hydroxylated α-Al2O3(0001), with 15.3 bridging OH per nm², band of the O-H stretch of hydrogen-bonded OH bonded to two Al (one mode per cell) at the reacting site after the step O-HfCl3* + H2O → O-HfCl2(OH)* + HCl (earlier: HfCl4 binds at O-H and loses Cl as HCl), 1.4 nm² cell by PBEsol (remark: such values missed their lab check in r2SCAN+rVV10; the product may have lower forms) => wave number (harmonic) 3461 cm⁻¹
otherwise clean, siloxane-terminated (0001) surface of α-quartz SiO₂ at an adsorbed HCl coverage of 1.4 nm⁻², lateral cell area of 1.44 nm² by r²SCAN+rVV10 (remark: a rebuilt layer, which a real surface needn't reach; from a provisional projection) => average ICOHP of the H-O bonds for added H coordinated to 1 O -9.62 eV, ICOBI-derived mean bond order of H–O bonds formed by added H having 1 O in the first coordination shell 0.72
vacant O site in amorphous In–Ga–Zn oxide (In:Ga:Zn = 1:2:1) by HSE06 (remark: a learned potential made the glass; not checked against measurements; the RPA puts such levels lower in energy) => standard deviation of the (+2/0) charge transition level over sites 0.36 eV, spread (1σ) of the +2/0 defect transition level over sites, once any downhill hop has occurred in each charge state 0.37 eV, σ of ε(+2/0) over sites, both charges on the same site 0.33 eV
the reaction SiCl2N(CH3)2* → SiClN(CH3)2* + Cl* on Si-terminated Mo3Si(110) by rev-vdW-DF2 => stretched Si-Cl bond length in the TS geometry (bond breaking) 2.67 Å, absolute value of the transition-state imaginary frequency, frozen slab 95 cm⁻¹, net adsorbate charge at the transition state from Bader analysis -0.52 e, ZPE(TS) − ZPE(reactant state) -0.02 eV